Simulation summary

- HfIrCu (space group Cmcm, #63), -0.75% biaxial strain parallel to (010): HSE average volume per atom 16.1 Å3/atom
- pyrophyllite dehydroxylate (Al2Si4O11): DD-r2SCANH theoretical E_gap 8.65 eV
- MgGeS3 (space group R-3): DFT-LDA hole conductivity effective mass (directional harmonic mean) 0.653 m_e
- Al5P4Sb (space group I-4m2, #119): GGA-PBEsol theoretical minimum direct band gap 0.840 eV
- MgTe (magnesium telluride) (space group F-43m, #216), strained +6.75% in shear between [001] and [110]: SCAN energy relative to the unstrained structure 9.126 meV/atom, shear stress τ 1.285 GPa
- Ag2HgSiS4 (space group I-42m): optPBE-vdW average volume per atom 23.3 Å3/atom
- Zn5S2SeTe2 (space group R3m, #160): GGA-PBEsol average volume per atom 23.2 Å3/atom
- Cs2KRbPt2C4 (space group Cm, #8), -2% biaxial strain parallel to (010): GLLB-SC theoretical E_gap 2.56 eV
- InAl3N4 (space group Pmm2, #25): r²SCAN minimum optical phonon frequency ω_min at the Γ point (imaginary modes negative) 144.2 cm⁻¹, average lattice thermal conductivity at room temperature 84.59 W/(m·K), κl,avg (300 K, no isotope scattering) 84.94 W/(m·K)
- PdNb2Se6 (space group C2/m, #12), in the unit cell of PdNb2S6: rVV10 minimum optical phonon frequency ω_min at the Γ point (imaginary modes negative) 69.50 cm⁻¹
- MgScCu2 (space group P4/mmm, #123): HSE N(E) within ~0.2 eV of EF 0.473 states/eV per atom, Fermi velocity averaged over the Fermi surface 6.207 10⁵ m/s
- YNb2Ge2 (space group I4/mmm, #139): rSCAN N(E) within ~0.2 eV of EF 0.282 states/eV per atom
- Mg2Sc2Ag3 (space group R-3m, #166): GGA-PBEsol elastic constant C33 100.3 GPa, elastic constant C44 21.29 GPa, Hill-averaged Poisson ratio 0.329, longitudinal wave velocity of the polycrystalline aggregate 4.264 km s⁻¹, shear sound speed (polycrystalline) 2.151 km s⁻¹, Debye temperature from elastic wave velocities 264.3 K
- Cd2Ge2P3Sb (space group C2, #5): PET-OMat-S (machine-learned potential) G_Hill 30.56 GPa, VRH-averaged elastic modulus E 77.31 GPa, Hill-averaged Poisson ratio 0.265, longitudinal wave velocity of the polycrystalline aggregate 4.459 km s⁻¹, shear sound speed (polycrystalline) 2.522 km s⁻¹, Debye temperature from elastic wave velocities 284.6 K
- LiInSnTe3Se (space group P1): GGA-PBEsol (remark: doubtful) mean high-frequency relative permittivity 10.23, directionally averaged long-wavelength refractive index 3.198
- ZrMoS3Te (space group P3m1), at 4 GPa: HSE06+D3(BJ) magnetization M 0.15 μB/atom
- NbCo2Ga (space group I4/mmm, #139): DFT-LDA magnetization M 0.46 μB/atom; vs measured: NbCo2Ga (L2_1, Fm-3m): saturation moment per atom 0.347 μB
- TiRuRh2 (space group P4/mmm), on the lattice of TiRuNi2: GGA-PBEsol electrical resistivity at 300 K 11.0 μΩ-cm
- VCrPt4 (space group Pmmm), -1.5% uniaxial strain along [010]: SevenNet-l3i5 (machine-learned potential) (remark: without LO-TO splitting) highest optical phonon frequency at Γ 243 cm⁻¹
- 1T-SnSe2 (space group P-3m1), +1.5% biaxial strain in the (0001) plane: rev-vdW-DF2 energy relative to the unstrained structure 3.622 meV/atom, mean in-plane stress (negative in compression) 1.441 GPa
- ZrRhPdAu (space group Pmmm, #47), under uniaxial strain of -0.8% in the [010] direction: r2SCAN+SOC N(E) within ~0.2 eV of EF 0.180 states/eV per atom, Fermi velocity averaged over the Fermi surface 3.738 10⁵ m/s, energy relative to the unstrained structure 0.556 meV/atom, uniaxial normal stress (compression negative) -1.440 GPa
- SrAgSn (space group Imm2, #44): HSE N(E) within ~0.2 eV of EF 0.271 states/eV per atom
- Cs2TeF4Br2 (space group I4/mmm, #139): HSE (remark: doubtful) conduction-band effective mass 0.78 m_e
- In2Al3Sb5 (space group I-4m2): EV93 hole conductivity effective mass (directional harmonic mean) 0.150 m_e
- InGaAl2N4 (space group Amm2, #38), -1.5% biaxial strain parallel to (001): PBEsol on HSE06 bands with spin–orbit coupling electron mobility averaged over all directions at room temperature 996.8 cm² V⁻¹ s⁻¹, electron mobility at room temperature averaged over directions in the strained plane 1011 cm² V⁻¹ s⁻¹, cross-plane electron mobility (normal to the strained plane, 300 K) 967.8 cm² V⁻¹ s⁻¹, hole mobility μh at room temperature (averaged over directions) 70.72 cm² V⁻¹ s⁻¹, average hole mobility in the strained plane at room temperature 84.63 cm² V⁻¹ s⁻¹, μp normal to the strained plane at room temperature 42.90 cm² V⁻¹ s⁻¹
- Cd3Sb2 (space group P-3m1, #164), in the unit cell of In3Sb2: GGA-PBEsol ρλ product along [001] 22.79 10⁻¹⁶ Ω m²
- Ga2Sb (space group P63/mmc): TM formation enthalpy 0.02 eV/atom
- CoB (cobalt monoboride) (space group Pnma, #62), strained +3% in shear between [001] and [010]: HISS (remark: without LO-TO splitting) highest optical phonon frequency at Γ 751 cm⁻¹
- B2NP (space group P-4m2), -3% biaxial strain in the (110) plane: GFN1-xTB (tight binding) average volume per atom 8.4 Å3/atom
- WMo2Se2Te4 (space group P3m1, #156): r2SCAN+rVV10 theoretical E_gap 0.60 eV
- ScTi2TaO8 (space group I-4m2, #119): HSE theoretical minimum direct band gap 4.324 eV
- Zr6Al2GaN3 (space group C2/m, #12): HSE theoretical E_gap 0.00 eV